At the one-shot HSE06 on r²SCAN+rVV10 orbitals and geometries level, a free-standing (001) film of 6 cation layers cut from tetragonal (P42/nmc) HfO2 (indexed on a 3.6 × 3.6 × 5.2 Å cell, with 1 HCl taken up on each face per 25 Å² cell) (remark: not checked against measurements; the film left that phase as it relaxed, and what it became depends on the search) shows a surface excess energy per unit area relative to the parent crystal and gaseous HCl at 0 K, averaged over both sides of 0.053 J/m². According to r²SCAN on r²SCAN+rVV10 geometries, a polar o-phase (Pca21) Hf0.5Zr0.5O2 (011) film with 16 layers of metal ions and vacuum on both sides (polar axis c, Hf and Zr in alternate planes, bare) (remark: not checked against measurements; unsure, as the film's gap is nearly or fully closed in r2SCAN+rVV10; includes the effect of the field from its faces' net charge; it may have no barrier to the lower form; only metastable) has a slab energy in excess of the bulk crystal divided by the total area of both surfaces of 2.028 J/m² and an E_rel (reference: bulk monoclinic P21/c) of 351.2 meV per cation. According to LDA on r²SCAN+rVV10 geometries, a polar o-phase (Pca21) ZrO2 (011) film with 12 layers of metal ions and vacuum on both sides (polar axis c, bare) (remark: not checked against measurements; includes the effect of the field from its faces' net charge; it may have no barrier to the lower form; only metastable) has a slab energy in excess of the bulk crystal divided by the total area of both surfaces of 2.042 J/m² and an E_rel (reference: bulk monoclinic P21/c) of 441.9 meV per cation. At the r²SCAN on r²SCAN+rVV10 geometries level, a free-standing (0001) film of 6 cation layers cut from wurtzite (P63mc) GaN (2×2 cell, with 4 × (F⁻ added on the positive face and H⁺ added on the negative face) per 35 Å² cell) (remark: not checked against measurements; the relaxation didn't fully converge; unsure, as the film's gap is nearly or fully closed in r2SCAN+rVV10; includes the effect of the field from its faces' net charge) shows a surface excess energy per unit area relative to the parent crystal and gaseous HF at 0 K, averaged over both sides of 0.197 J/m², a 0 K formation energy E_form relative to wurtzite bulk (P63mc) and HF(g) of 36.0 meV per cation and a HF uptake energy of the bare film, normalised to the number of charge pairs placed on its faces (negative if favourable) of -3.398 eV.